In experiments on FeB (Pnma), the saturation moment per atom is 0.56 μB (extrapolated to 0 K). v2-sregTM predicts that β-FeB in Pnma has a magnetic moment per atom of 0.61 Bohr magnetons per atom.
PBEsol predicts that rhombohedral vanadium manganese gallium oxide VMn2GaO6 in R3, No. 146 (+1.6% biaxial strain in (0001), no Poisson relaxation) has a magnetic moment per atom of 1.00 Bohr magnetons per atom.
PBEsol gives orthorhombic intermetallic Ru2Ir3Co in Amm2, No. 38 (ε_[100] = +2%, uniaxial) a magnetic moment per atom of 0.15 Bohr magnetons per atom.
rev-vdW-DF2 predicts that Cu2CoSn in F-43m (on the lattice of Au2CoSn) has a magnetic moment per atom of 0.30 Bohr magnetons per atom.
LAK gives Nb2RuIrO8 in Imm2 a magnetic moment per atom of 0.08 Bohr magnetons per atom.
PBEsol gives tetragonal intermetallic Ru2Co11NiZn2 in I4/mmm, No. 139 (-2% (001) biaxial strain) a magnetic moment per atom of 0.71 Bohr magnetons per atom.
PBEsol gives orthorhombic intermetallic TaCo3 in Pmmn, No. 59 a magnetic moment per atom of 0.39 Bohr magnetons per atom.
r2SCAN predicts that cubic Pb2CoPO6 in Fm-3m, No. 225 has a magnetic moment per atom of 0.40 Bohr magnetons per atom.